orthorhombic Sc7Ru2Te2 in Imm2 | DFT-r2SCAN | Sc 3d contribution to N(EF) in states per eV per Sc atom 0.60 | Ru 4d contribution to N(EF) in states per eV per Ru atom 0.27 | Te 5s contribution to N(EF) in states per eV per Te atom 0.007 | Te 5p contribution to N(EF) in states per eV per Te atom 0.070